Q: What does PBEsol+D3(BJ) give for lead magnesium selenide (PbMg<sub>4</sub>Se<sub>5</sub>) (space group Imm2)?
A: The calculated direct band gap is 1.750 eV.

Q: What does HSE06 give for Al<sub>3</sub>P<sub>2</sub>As (space group I-4m2) (at a pressure of 2 GPa)?
A: The calculated direct band gap is 2.569 eV.

Task: estimate the r2SCAN result for Sb<sub>3</sub>AlAs<sub>4</sub> (space group P3m1) (with the lattice vectors of In<sub>3</sub>AlAs<sub>4</sub>) (remark: without LO-TO splitting).
Answer: highest phonon wavenumber at q = 0 (without LO–TO splitting) 347 1/cm

Task: estimate the MACE-MPA-0+D3(BJ) (machine-learned potential) result for Al<sub>8</sub>P<sub>5</sub>Sb<sub>3</sub> (space group Pm) (under biaxial strain of +2.25% in the (010) plane, other dimensions fixed).
Answer: frequency of the lowest Γ-point optical mode (negative values denote imaginary frequencies) 49.40 1/cm